Computed values

According to r2SCAN, Hg3AsO4 in P21/c has a conduction-band effective mass of 0.27 m_e. At the r2SCAN level, AgF$_{6}$Pd in P$\bar{1}$ shows a conduction-band effective mass of 12.00 m_e. According to r²SCAN+rVV10, Ca$_{6}$ClNSn$_{2}$ in Fm$\bar{3}$m has a conduction-band effective mass of 0.13 m_e. According to r²SCAN+U, MnO$_{8}$P$_{2}$Zn$_{2}$ in P$\bar{1}$ has a conduction-band effective mass of 0.45 m_e. According to r²SCAN+rVV10, As$_{3}$Ba$_{2}$U in C2/m has a conduction-band effective mass of 3.80 m_e. According to r²SCAN+rVV10, LaNI in C2/m has a conduction-band effective mass of 1.70 m_e. At the r²SCAN+U level, Li$_{4}$NiO$_{6}$Se in C2 shows a conduction-band effective mass of 0.83 m_e. According to r²SCAN+rVV10, Pb$_{4}$RaSe$_{5}$ in Immm has a conduction-band effective mass of 0.40 m_e.